DFT results

r²SCAN gives YScAg2S4 (space group Cmm2, No. 35) a formation energy of -1.50 eV per atom.

MS2 predicts that KTlO2 (space group P-3m1, No. 164) has a formation energy of -1.09 eV per atom.

vdW-DF-cx gives TaSb2 (tantalum diantimonide) (space group P4/nmm, No. 129) a formation energy of 0.17 eV per atom.

r²SCAN+rVV10 gives RuNiGaSi (space group Pmmm, No. 47) a formation energy of -0.38 eV per atom.

PBEsol gives CaMgAgAuZn (space group C2221) a formation energy of -0.39 eV per atom.

HSE06 predicts that KSbF6 (potassium antimony hexafluoride) (space group Fm-3m, No. 225) has a formation energy of -2.66 eV per atom.

BLYP gives MgLaPd2Ge2 (space group P-3m1, No. 164) a formation energy of -0.74 eV per atom.

r²SCAN gives TaRhP (space group P-62m, No. 189) a formation energy of -0.84 eV per atom.

LDA gives PtCuPS2 (space group Cmc2_1, No. 36) a formation energy of -0.60 eV per atom.

r²SCAN+SOC predicts that TiRh7 (space group Fm-3m, No. 225) has a formation energy of -0.35 eV per atom.

PET-OMat-S (machine-learned potential) predicts that Fe6InSi (space group P4/mmm, No. 123) has a formation energy of -0.04 eV per atom.

MS-B86bl gives Be2Cd2SeTe3 (space group Amm2) a formation energy of -0.42 eV per atom.

r²SCAN predicts that PtRhCu2 (space group Cmmm, No. 65) has a formation energy of 0.01 eV per atom.

MS2 gives KAgH3 (space group I4/mmm, No. 139) (remark: doubtful: it includes the strain energy of another functional's geometry) a formation energy of 0.01 eV per atom.

PET-OMAD-S (machine-learned potential) predicts that BaSb (space group P-6m2, No. 187) has a formation energy of -0.96 eV per atom.

RPA@r²SCAN gives HfW2C2 (space group R-3m, No. 166) a formation energy of -0.42 eV per atom.

PBEsol predicts that Zr2AlSb3 (space group P-4m2, No. 115) has a formation energy of -0.64 eV per atom.

HSE06 predicts that ZnGaPO (space group Pca2_1, No. 29) has a formation energy of -0.93 eV per atom.

vdW-DF3-opt1 predicts that Ag2HfCl6 (space group R-3, No. 148) has a formation energy of -1.39 eV per atom.

LDA gives MgSi (space group P21/m) (remark: doubtful: it includes the strain energy of another functional's geometry) a formation energy of -0.05 eV per atom.

PBEsol predicts that Fr2KLaI6 (space group Fm-3m, No. 225) has a formation energy of -1.66 eV per atom.

PBEsol predicts that LiAuF4 (lithium tetrafluoroaurate) (space group I4/mcm, No. 140) has a formation energy of -1.69 eV per atom.

HSE06 predicts that Pd2InCu3 (space group P4/mmm, No. 123) has a formation energy of -0.21 eV per atom.

AM05 gives CsKNaLuF6 (space group I-4, No. 82) (remark: doubtful: it includes the strain energy of another functional's geometry) a formation energy of -3.24 eV per atom.